ordered In0.5Al0.5P0.5As0.5 (Pmm2, #25), ε_biax = +1.2% in the (001) plane by PET-MAD-S 1.6+D3(BJ) (machine-learned potential) => strain energy Es 1.987 meV/atom, mean biaxial stress (tension positive) 1.099 GPa
In3B3P5As (P3m1, #156) by MACE-MPA-0 (machine-learned potential) => average volume per atom 19 A^3/atom